Calculated properties

VNbO4 [C2/c] / r²SCAN / minimum nearest-neighbour distance for V 1.930 Å
VPO5 [C2/c] / r²SCAN / minimum nearest-neighbour distance for V 1.799 Å